Simulation summary

When Fe₂MnGa [I4/mmm] is calculated with DFT (r2SCAN), the Re ε_r at 633 nm wavelength is 0.75 and the imaginary part of the dielectric function at 633 nm is 28.
When HfTa₆Sn₆ [P6/mmm] is calculated with DFT (r2SCAN), the formation energy from the elements is -0.1 eV per atom.
We ran r2SCAN+U on CaFe2CmO6 [P-1] and found that its M_tot is 0.00 μB per formula unit.
We ran DFT (r2SCAN) on CeCo₂Si₂ [I4/mmm] and found that its slope of ln(magnetic moment) vs. ln(volume) is 2.69 and its bulk modulus (K) is 128 GPa.
We ran DFT (r2SCAN) on ScZr₂C₂ [Immm] and found that its volume-normalized absorption cross section of a small nanosphere in water (400–700 nm) is 16 μm²/μm³ and its volume-normalized absorption cross section of a small nanosphere in water (700–1350 nm) is 8.0 μm²/μm³.
We ran DFT (r2SCAN) on CsMn(SCN)₃ [P2₁/c] and found that its E_hull is 175 meV/atom, its cohesive energy is 4.82 eV per atom and its crystallographic density D_x is 2.42 g/cc.
When Mg₃IrPd₂ [Cmmm] is calculated with DFT (r2SCAN), the perceptual lightness L* is 82, the a* is 1, the CIE b* is 5 and the C* (CIELAB color) is 5.
When BiIr₂O₆ [P3̄1m] is calculated with DFT (r2SCAN), the effective mass of electrons is 7.50 m_0.